Simulation summary

r2SCAN run on ordered Hg₀.₅Zn₀.₅S₂C₂N₂ in I4̄, tetragonal finished: gap slope with pressure = -152 meV/GPa, calculated gap slope with log volume = 0.94 eV, calculated least direct gap slope with log volume = 1.11 eV, hydrostatic bulk modulus = 6.2 GPa
r²SCAN+U run on LiTl2MoF6 in Fm-3m finished: gap slope with pressure = 35.6 meV/GPa, calculated gap slope with log volume = -1.85 eV, calculated least direct gap slope with log volume = -1.85 eV, log moment slope with log volume = 0.01, hydrostatic bulk modulus = 52.1 GPa